the gas-phase dissociative electron attachment e⁻ + TaCl4I → TaCl4 + I⁻ / CCSD(T)//ωB97X-D3(BJ) (remark: not checked against measurements) / thermochemical threshold energy at 0 K -0.83 eV